luzonite Ga3AlAs4 (P-43m), Co on Ga's site, an ordered alloy by r2SCAN (remark: this charge state isn't settled) → distance from the Co atom to its nearest neighbour, As (charge 0) 2.35 Å, displacement of the Co atom from the lattice site (charge 0) 0.00 Å